At the PET-OMAD-S (machine-learned potential) level, SiGe (space group Iba2) shows an energy of mixing from Si and Ge in the Ia-3 structure of 15.37 meV/atom.